Compound, Space group, Case, measured, Method, Result
monoclinic Cl3Cr, -, -, Cl3Cr (phase not stated): Debye temperature 100 K (calorimetric), r²SCAN+U+rVV10, highest phonon frequency 395 cm-1; highest longitudinal phonon frequency at gamma 389 cm-1; mean phonon frequency 218 cm-1; Debye temperature of the mean phonon frequency 419 K; widest phonon gap 19 cm-1; zero point energy 40.6 meV/atom
monoclinic F5TlZr, #14, electron transport, -, HSE06 + spin-orbit coupling, Seebeck coefficient at 900 K (doping 1e+18 per cm³) -730 μV/K; Seebeck coefficient at 900 K (doping 1e+19 per cm³) -531 μV/K; Seebeck coefficient at 900 K (doping 1e+20 per cm³) -334 μV/K; Seebeck coefficient at 900 K (doping 1e+21 per cm³) -144 μV/K